Calculated properties

| formula | symmetry | case | theory | remark | result |
|---|---|---|---|---|---|
| SiCl₂ adsorbed on the Rh (100) facet | - | - | optB88-vdW//rev-vdW-DF2 | the same calculation in rev-vdW-DF2 missed its lab check on binding energies; some starts fell apart, so it may be short-lived | free energy of adsorption with harmonic vibrational contributions at 200 °C and 10 Pa -2.21 eV; free energy of adsorption with harmonic vibrational contributions at 300 °C and 10 Pa -1.95 eV; free energy of adsorption with harmonic vibrational contributions at 400 °C and 10 Pa -1.70 eV |
| β-Si3N4(0001) with 6.0 NH2 and 6.0 NH per nm² | - | band of the rock of NH2 bonded to Si (the 2nd highest in wavenumber of 3 such; one mode per cell) at the reacting site after the step N-H* + Hf(NMe2)4 → N-Hf(NMe2)3* + HNMe2, 1.5 nm² cell | rev-vdW-DF2 | not checked against measurements; the product may have lower forms | IR band intensity per simulation cell (electric field along the surface normal) 88 km/mol |
| CF₂O adsorbed on the Pt (111) facet | - | - | rev-vdW-DF2 | - | zero-point energy change on adsorption (ΔZPE) 0.02 eV; Bader charge on the adsorbate (net) -0.03 e; work function change upon adsorption at one adsorbate per 1.29 nm² -0.12 eV; ω_max of the adsorbate (harmonic) 1873 cm^-1 |
| V₂AlC (vanadium aluminum carbide) | P6₃/mmc, no. 194 | vacancy-mediated W diffusion, substitutional on the Al site, paired with V_Al | HSE06 on r²SCAN geometries | not checked against measurements; a hybrid on so coarse a k-mesh is unreliable in a metal; activation energies built on it missed their lab check | migration energy in the (001) plane 1.63 eV; energy of the highest solute–vacancy exchange transition state above the lowest-energy solute–vacancy pair 1.63 eV |
| m-zirconia | - | O monovacancy complexed with a La dopant on a Zr site (VO–LaZr), charge +2, spin 1/2, on the O site with 3 Zr at a mean 2.09 Å, about C1 symmetry, nucleus: Zr with 6 O at 1.98 to 2.15 Å, 2.15 Å from the atom with the most spin | PBEsol on HSE06 geometries | - | e²qQ/h (⁹¹Zr) 51.1 MHz; N↑ − N↓ in the atom's Voronoi cell -0.017 electrons |
| perovskite BaTiO3 with 2 K for Ba and 2 Nb for Ti in 8 formula units | - | one quasi-random cell, stress-free, space group Cm, pseudocubic axes a ≤ b ≤ c | r²SCAN+rVV10 | not checked against measurements | a 3.992 angstrom; b lattice parameter 3.992 angstrom; lattice constant c 4.046 angstrom; V per formula unit 64.47 Å^3; average M–X–M angle between connected octahedra 172.9 °; maximum absolute deviation of the lattice angles α, β, γ from 90° 0.1 ° |
| clean (110) surface of GaAs | - | C atom (bonded to 3 H and Al, and to Ga of the surface) of intact adsorbed AlMe3, coverage 0.74 × 10¹⁴ cm⁻² | HSE06 ΔSCF on r²SCAN+rVV10 geometries | its lab check passed, but had no case like this | C 1s binding energy (referenced to the vacuum level of the adsorbate-free surface, calibrated to one measured line) 288.93 eV |
| bare (101̄0) surface of AlN | - | ordered monolayer of the phosphonic acid C11H25O3P (R-PO(OH)2 → RPO3H* + H*, R = undecyl, H* on a surface anion), 3.24 × 10¹⁴ molecules/cm², 1 per cell | BEEF-vdW on rev-vdW-DF2 geometries | not checked against measurements; protons moved, so the layer isn't quite the equation's product | SAM formation energy per molecule vs the unfunctionalized surface and gas-phase precursor (negative if exothermic) -6.86 eV |
| alpha-Al2O3 | R-3c | Mg on Al's site next to Zn on Al's site, charge 0, spin 1, about C1 symmetry, nucleus: Mg with 6 O at 1.93 to 2.07 Å, part of the defect, 1.99 Å from the atom with the most spin | HSE06 | the isotropic part lacks core polarization | ²⁵Mg isotropic hyperfine coupling constant 1.77 MHz; b(²⁵Mg) = (A∥ − a)/2 0.13 MHz |
| bare cubic TaN(100), distorted | - | F atom (bonded to Ta of the surface; one of 2 alike) of reacted CF2 (split into C (on N and Ta) and 2 × F (on Ta)), coverage 0.65 per nm² | r²SCAN+rVV10 | the thin slab distorts; the surface is metastable, as it has a lower form; other products may be lower | d(F–Ta_surf) 1.91 angstrom; Δz above the uppermost heavy atom of the adsorbate-free surface 1.4 angstrom |
| α-aluminum fluoride | - | Li dopant on an Al site (LiAl) | r2SCAN | this charge state isn't settled | minimum Li–F interatomic distance in charge state +1 1.86 angstrom; distance of the Li atom from the lattice site, charge +1 0.04 angstrom; minimum Li–F interatomic distance in charge state -1 1.76 angstrom; distance of the Li atom from the lattice site, charge -1 0.26 angstrom; minimum Li–F interatomic distance in charge state -2 1.92 angstrom; distance of the Li atom from the lattice site, charge -2 0.01 angstrom |
| amorphous InGaZnO4 (cooled at 270 K/ps) | - | Zn atom (bonded to 4 O; to 5 O without the defect; 3.92 Å from the defect) at an O vacancy (charge +2; the missing O was bonded to 1 In, 1 Ga and 1 Zn; nearest metals Zn at 1.9 Å, In at 2.2 Å, Zn at 2.5 Å, Ga at 3.1 Å and Zn at 3.4 Å) | r2SCAN | not checked against measurements; a learned potential made the glass; includes a lasting rearrangement of the glass; without the cell's charged background, about 0.2 eV higher per unit of positive charge; with the core hole its sign may differ | initial-state contribution to the Zn 1s binding energy shift from the average over Zn atoms in the defect-free film 0.35 eV; initial-state zinc 1s core-electron binding energy minus that of the same atom without the defect 0.57 eV |